Computed values

Task: estimate the LDA result for Cu2NiPbS4 (I-4, no. 82) (+0.8% uniaxial strain along [001]).
Answer: density of states within about 0.2 eV of the Fermi level 0.682 states/eV per atom

Q: What does WC give for Ga3PAsSb (P3m1, no. 156) (remark: doubtful)?
A: The density of states within about 0.2 eV of the Fermi level is 0.030 states/eV per atom.

In experiments on Fe0.5Co0.5 (B2, Pm-3m), the ordered moment is 3 μB (for Fe, ordered alloy, approximate value, polarised neutron diffraction).
Task: estimate the PBEsol result for CoFe (Cmmm, no. 65).
Answer: density of states within about 0.2 eV of the Fermi level 0.907 states/eV per atom, mean Fermi velocity 3.456 10⁵ m/s, spin polarisation near the Fermi level -64.21 % and largest spin moment on one atom 2.520 μB

Q: What does LAK give for TiMoIr3Co3 (P-4m2, no. 115) (+1% biaxial strain in the (001) plane)?
A: The density of states within about 0.2 eV of the Fermi level is 0.530 states/eV per atom, the energy relative to the unstrained cell is 3.562 meV/atom and the mean in-plane stress, positive in tension is 4.253 GPa.